HSE gives a C vacancy near the interface of SiO2 on 4H-SiC(11-20) (0.8 Å into the 4H-SiC from interface 2, at a site bonded to 1 O + 3 Si) (remark: one site in one model; the defect moves or rebonds away from this site; includes a wider rearrangement of the stack; a charge may be bound only by the small cell; an unsure charge correction; this method missed its lab check; includes rebonding) a ΔQ between the relaxed geometries of charge states 0 and -3 of 15.3 amu^½ Å.
HISS gives Ti at a substitutional site in diamond-cubic Ge (Fd-3m) (net spin 1 μB at charge -1 and 2 μB at charge -2, in a metastable form at charge -1) (remark: it has rearranged away from the named sites; a lower state was found; this level is far from its measurements) a mass-weighted atomic displacement between the relaxed -1 and -2 charge states of 1.76 amu^½ Å and a largest single-atom relaxation between charge states -1 and -2 of 0.10 Å.
HSE predicts that a Cr substitutional on Zr in monoclinic ZrO₂ (P2₁/c) (net spin 0 μB at charge +2 and 1 μB at charge +1) (remark: the same atoms are lower as another defect; the spin is unsure) has a mass-weighted atomic displacement between the relaxed +2 and +1 charge states of 3.14 amu^½ Å and a largest single-atom relaxation between charge states +2 and +1 of 0.40 Å.
r²SCAN predicts that a C substitutional on Si paired with a H interstitial in beta-Si₃N₄ (net spin 1 μB at charge -2 and 0 μB at charge -3, in a metastable form at charge -3) (remark: it has rearranged away from the named sites; one charge is never the lowest (negative U)) has a mass-weighted atomic displacement between the relaxed -2 and -3 charge states of 2.20 amu^½ Å and a largest single-atom relaxation between charge states -2 and -3 of 0.32 Å.
HSE predicts that V_O near the Al₂O₃/4H-SiC(0001) interface (3.4 Å into the amorphous Al2O3 from interface 1, the Si face, (0001), of 4H-SiC against Al2O3, at a site bonded to 3 Al) (remark: one site in one model; includes a wider rearrangement of the stack; not converged with the cell's size; a lower structure may be missing; this method missed its lab check; includes rebonding) has a ΔQ between the relaxed geometries of charge states +2 and 0 of 22.8 amu^½ Å.
HISS gives a Ga substitutional on Al in corundum (Al₂O₃) (net spin 1 μB at charge -1 and 0 μB at charge -2) (remark: one charge is never the lowest (negative U)) a mass-weighted atomic displacement between the relaxed -1 and -2 charge states of 2.72 amu^½ Å and a largest single-atom relaxation between charge states -1 and -2 of 0.25 Å.
HISS predicts that a native Ge interstitial in zinc-blende Si₀.₅Ge₀.₅ (an ordered alloy, net spin 1 μB at charge +1 and 0 μB at charge 0, in a metastable form at charge +1) (remark: one charge is never the lowest (negative U); the same atoms are lower as another defect) has a mass-weighted atomic displacement between the relaxed +1 and 0 charge states of 4.88 amu^½ Å and a largest single-atom relaxation between charge states +1 and 0 of 0.63 Å.
HSE gives a carbon divacancy in 4H-SiC (P6₃mc) (on the quasi-cubic site of C and the quasi-cubic site of C, net spin 1 μB at charge -1 and 0 μB at charge -2) a mass-weighted atomic displacement between the relaxed -1 and -2 charge states of 1.97 amu^½ Å and a largest single-atom relaxation between charge states -1 and -2 of 0.24 Å.
DD-r²SCAN gives Y on Al's site next to a vacancy of Al in wurtzite AlN (P63mc) (net spin 1 μB at charge -2 and 0 μB at charge -3, in a metastable form at charge -3) a mass-weighted atomic displacement between the relaxed -2 and -3 charge states of 2.21 amu^½ Å and a largest single-atom relaxation between charge states -2 and -3 of 0.33 Å.
r²SCAN predicts that F at a substitutional site in C (Fd-3m) (net spin 2 μB at charge -1 and 1 μB at charge -2) (remark: one charge would lose its carrier to a band) has a mass-weighted atomic displacement between the relaxed -1 and -2 charge states of 0.47 amu^½ Å and a largest single-atom relaxation between charge states -1 and -2 of 0.10 Å.
HISS gives a C substitutional on O in monoclinic HfO₂ (P2₁/c) (on the O site with 4 Hf neighbours at a mean 2.20 Å, net spin 0 μB at charge 0 and 1 μB at charge -1) (remark: one charge is never the lowest (negative U)) a mass-weighted atomic displacement between the relaxed 0 and -1 charge states of 6.66 amu^½ Å and a largest single-atom relaxation between charge states 0 and -1 of 0.68 Å.
HSE gives Os on Si's site in alpha-quartz SiO2 (P3221) (net spin 2 μB at charge 0 and 3 μB at charge -1, in a metastable form at charge 0) a mass-weighted atomic displacement between the relaxed 0 and -1 charge states of 2.95 amu^½ Å and a largest single-atom relaxation between charge states 0 and -1 of 0.27 Å.
HSE gives B on Ga's site next to a vacancy of Ga in wurtzite GaN (P63mc) (net spin 2 μB at charge -1 and 1 μB at charge -2) a mass-weighted atomic displacement between the relaxed -1 and -2 charge states of 1.66 amu^½ Å and a largest single-atom relaxation between charge states -1 and -2 of 0.10 Å.
r²SCAN predicts that a Ga vacancy in monoclinic Ga₂O₃ (on the Ga site with 4 O neighbours at a mean 1.84 Å, net spin 3 μB at charge +2 and 2 μB at charge +1) (remark: the same atoms are lower as another defect; the spin is unsure; one charge would lose its carrier to a band) has a mass-weighted atomic displacement between the relaxed +2 and +1 charge states of 7.21 amu^½ Å and a largest single-atom relaxation between charge states +2 and +1 of 0.65 Å.
HSE predicts that As at a substitutional site paired with a C interstitial in diamond cubic Si (net spin 1 μB at charge 0 and 0 μB at charge -1) (remark: it has rearranged away from the named sites) has a mass-weighted atomic displacement between the relaxed 0 and -1 charge states of 0.89 amu^½ Å and a largest single-atom relaxation between charge states 0 and -1 of 0.05 Å.
r²SCAN predicts that a Ga substitutional on Hf in ordered Hf₀.₅Zr₀.₅O₂ (Pc) (net spin 1 μB at charge 0 and 0 μB at charge -1) (remark: the same atoms are lower as another defect) has a mass-weighted atomic displacement between the relaxed 0 and -1 charge states of 2.57 amu^½ Å and a largest single-atom relaxation between charge states 0 and -1 of 0.17 Å.
HSE predicts that O vacancy in the vicinity of the a-SiO₂/a-Al₂O₃ interface (2.1 Å into the amorphous Al2O3 from interface 2, at a site bonded to 3 Al) (remark: one site in one model; the glass itself may hold the carrier; this method missed its lab check; includes rebonding) has a ΔQ between the relaxed geometries of charge states 0 and -2 of 9.2 amu^½ Å.
DD-r²SCAN predicts that a Se substitutional on O in ZnGaInO₄ (P2/m) (with its cations ordered, on the O site with 2 Ga + 2 Zn neighbours at a mean 2.03 Å, net spin 0 μB at charge +2 and 1 μB at charge +1) (remark: one charge is never the lowest (negative U)) has a mass-weighted atomic displacement between the relaxed +2 and +1 charge states of 11.24 amu^½ Å and a largest single-atom relaxation between charge states +2 and +1 of 0.79 Å.
HSE predicts that interstitial H near the interface of Si₃N₄ on the polar faces of Al₀.₂₅Ga₀.₇₅N (3.6 Å into the Al0.25Ga0.75N from interface 1, the metal face, (0001), of Al0.25Ga0.75N against Si3N4, bonded to 1 N at charge +1, bonded to 1 Al + 2 Ga at charge -1) (remark: one site in one model; its depth differs with its charge; this method missed its lab check; includes rebonding) has a ΔQ between the relaxed geometries of charge states +1 and -1 of 6.8 amu^½ Å.
HSE predicts that a W substitutional on Ga in zinc-blende GaP (net spin 1 μB at charge 0 and 0 μB at charge -1) has a mass-weighted atomic displacement between the relaxed 0 and -1 charge states of 0.93 amu^½ Å and a largest single-atom relaxation between charge states 0 and -1 of 0.03 Å.